First-principles data

| Formula | Symmetry | Method | Result |
|---|---|---|---|
| C7H13N3O5 | P21 | r2SCAN+rVV10 | electron density-of-states effective mass 13 m₀; N_c at 300 K 1.2e+21 cm^-3; energy separation between the two lowest conduction bands 0.00 eV; hole mass 14 m₀; density of states effective mass of holes 9.7 m₀; valence band effective density of states N_v at 300 K 7.5e+20 cm^-3 |
| Ba6RhS | R-3, rhombohedral | r²SCAN | ΔE_f -0.65 eV/atom |